First-principles data

Crystal  Space group  System  Functional  Result
CaMg2Br6  -  sheet  PBEsol  mean nearest-neighbor separation 2.690 Å; geometric thickness (center to center of the outermost atoms) 3.146 Å; unit-cell edge length a 3.925 Å; b-axis lattice constant 20.55 Å; ⟨d⟩ from the Br site to its 3 NNs 2.740 Å
Zn2EuCSe  No. 156  (0001)-plane biaxial strain: -3%, cell clamped out of plane  PBE  mean nearest-neighbor separation 2.301 Å; minimum first-shell coordination distance d_min of Zn 2.057 Å; maximum distance from Zn to its first-shell neighbors 2.203 Å
MoCaO3  No. 63  (001)-plane biaxial strain: -4.5%, cell clamped out of plane  PBEsol  mean nearest-neighbor separation 2.036 Å; minimum first-shell coordination distance d_min of Ca 2.284 Å; maximum distance from Ca to its first-shell neighbors 2.470 Å
ZnCdSSe  No. 156  (0001)-plane biaxial strain: +2.4%, cell clamped out of plane  PBE  mean nearest-neighbor separation 2.475 Å; minimum first-shell coordination distance d_min of S 2.375 Å; maximum distance from S to its first-shell neighbors 2.589 Å